Calculated properties

V2O5 in P21/c
functional: r²SCAN and r²SCAN+rVV10
highest polar longitudinal frequency: 1094 cm-1

rucklidgeite (PbBi2Te4) in R-3m
functional: r²SCAN and r²SCAN+rVV10
highest polar longitudinal frequency: 141 cm-1